DFT results

Boltzmann transport in two models of scattering (r²SCAN's bands fitted to HSE06's, with spin-orbit coupling) predicts that orthorhombic tungsten silicide (WSi2) (C222, No. 21) has a dual-sign Seebeck coefficient at 600 K of 100 μV K⁻¹.